First-principles data

crystal, symmetry, system, method, remark, energy relative to the unstrained cell [meV/atom], "mean in-plane stress, positive in tension [GPa]"
trigonal Se, P3121, -1% biaxial strain in the (0001) plane, PET-OMAD-S+D3(BJ) (machine-learned potential), doubtful: it relaxed to a cell whose proportions differ from the given one's by over 8%, 0.687, -0.496